DFT results

Formula & Space group & System & Functional & Result \\
\hline
HfPbSe$_3$Te & No. 156 & +2.4% biaxial strain in (0001), no Poisson relaxation & SCAN+rVV10 & density of states within about 0.2 eV of the Fermi level 0.184 states/eV per atom \\
tungsten tetraboride & No. 194 & - & PBEsol & resistivity at 300 K 12 μΩ cm \\
PdCu$_2$ & No. 12 & +1.2% axial strain in the [100] direction & HSE06 & volume 13 Å³ per atom \\
TaRuAl & Cmcm & - & HSE06 & computed band gap 0.0 eV \\